First-principles data

Compound & Symmetry & Case & Method & Remark & Result \\
\hline
Sr2Ti2Bi2OF2 & I4/mmm & - & HSE06 & - & calculated band gap 0.00 eV \\
La4Co2Zn3 & P2/m & - & r2SCAN & - & mean distance from Zn to its 2 nearest neighbours 2.852 Å \\
K2TiSnO6 & P4mm & Zr substituting for Ti, 1 in 4 & TASK & - & density of states within about 0.4 eV of the Fermi level 0.507 states/eV per atom; spin polarisation near the Fermi level -82.99 %; net spin moment of the cell 8 μB; largest spin moment on one atom 0.556 μB \\
NbFeBa$_{2}$O$_{6}$ & Fm-3m & Cl$_\text{O}$, 1 in 24 & r2SCAN & not the ground state & mean distance from the doped site to its 2 nearest neighbours 2.384 Å; change in volume per atom 4.157 % \\
NiPt$_{4}$Sr$_{2}$Si$_{3}$ & P-4m2 & Sn$_\text{Si}$ (5-fold site), 1 in 12 & r2SCAN & - & density of states within about 0.4 eV of the Fermi level 0.604 states/eV per atom \\
NbTa$_{2}$Hf$_{3}$C$_{6}$ & P-3m1 & Ta$_\text{Hf}^{0}$ (site 2 of 2), 36-atom cell & OFR2 & - & density of states within about 0.4 eV of the Fermi level 0.283 states/eV per atom \\
Bi$_{2}$AgS$_{3}$Cl(010) & P2$_{1}$/m & 6.0 Å film & PBEsol & - & ionization potential 5.40 eV \\
SnScO$_{2}$ & R-3m & - & MACE-MPA-0 (machine-learned potential) & without LO-TO splitting & highest zone-center phonon frequency 480 cm⁻¹ \\
GaAlNP & Cm & Sb substituting for P (site 2 of 3), 1 in 9 & PET-MAD-S 1.6 (machine-learned potential) & - & substitution energy 2.75 eV \\
AlCoLa$_{2}$O$_{6}$ & R-3 & - & MACE-MPA-0 (machine-learned potential) & - & shear modulus (Hill average) 30.99 GPa; Young's modulus (Hill average) 86.53 GPa; elastic constant C11 218.6 GPa; elastic constant C12 111.8 GPa; elastic constant C13 81.45 GPa; elastic constant C33 260.7 GPa \\
Pd$_{13}$Pt$_{3}$ & Amm2 & Au$_\text{Pd}$ (site 2 of 7), 1 in 26 & HSE06 & - & substitution energy -0.08 eV \\
Fe$_{2}$BaF$_{8}$ & C2 & O$_\text{F}$ (site 2 of 4), 1 in 24 & r2SCAN & - & net spin moment of the cell 1 μB; largest spin moment on one atom 4.111 μB \\
K2NaI3 & Immm & - & PET-OMat-S (machine-learned potential) & without LO-TO splitting & highest zone-center phonon frequency 116 cm⁻¹ \\
ordered In$_{0.25}$Al$_{0.75}$Sb$_{0.5}$As$_{0.5}$ & P1 & - & PET-OMat-S (machine-learned potential) & - & formation energy -0.24 eV per atom \\
Al$_{5}$Ti$_{2}$ & I4/mmm & Ta$_\text{Ti}$, 1 in 10 & r2SCAN & - & lattice constant a 2.832 Å; lattice constant c 28.29 Å; mean distance from the doped site to its 12 nearest neighbours 2.870 Å; change in volume per atom 0.153 % \\
Zr3O & R-3c & Na substituting for Zr, 1 in 24 & HSE06 & doubtful: it includes the strain energy of another functional's geometry & substitution energy 2.55 eV \\
CuPSe & Pnma & - & r2SCAN & - & volume 19.3 Å³ per atom \\
Mg2AuIn & P4/mmm & Pb substituting for In, 1 in 8 & BLYP & doubtful: it includes the strain energy of another functional's geometry & substitution energy 0.23 eV \\
Cu$_{8}$Ir(110) & I4/mmm & 10.8 Å film & optB86b-vdW & doubtful: it includes the strain energy of another functional's geometry & surface energy 1.82 J/m² \\
Fe$_{3}$RuY$_{2}$ & P6$_{3}$/mmc & - & HSEsol & - & net magnetic moment 1.19 μB per atom \\
AlIn$_{5}$As$_{4}$Sb$_{2}$ & P3m1 & In$_\text{As}^{0}$ (site 2 of 4), 36-atom cell, from the pure elements & PBEsol & - & formation energy 2.20 eV \\
ordered Mg$_{0.25}$Cd$_{0.25}$Zn$_{0.5}$Se & I-42m & Br$_\text{Se}$, 1 in 16 & MACE-MPA-0+D3(BJ) (machine-learned potential) & - & substitution energy 0.05 eV \\
hexagonal Mn3Sn & P63/mmc & In substituting for Sn, 1 in 6 & PET-OMat-S (machine-learned potential) & - & substitution energy 0.77 eV \\
Al$_{5}$GaSrBa$_{4}$ & P-6m2 & v$_\text{Al}^{0}$ (3-fold site), 33-atom cell, from the pure elements & r2SCAN+D4 & - & formation energy 1.10 eV \\